1. aqueous cleavage of the Ge-Ge bond of Ge(OGeH3)(GeH3)2-GeH3 (a cluster model of germanium under its native oxide) by HF, 3 additional explicit water molecules, 1 M etchant, direct pathway without adduct formation: ωB97M-V/SMD//B3LYP-D4 (remark: this method missed its lab check; the change with temperature is unreliable; ωB97M-V's barriers for Ge and SiGe are far above those from measured etch rates) Gibbs free energy barrier at 80 °C (largest rise from the reactants or any preceding minimum) 150.4 kJ mol⁻¹, log₁₀(k$_{TST}$/s⁻¹) per bond (80 °C, [etchant] = 1 M) -9.4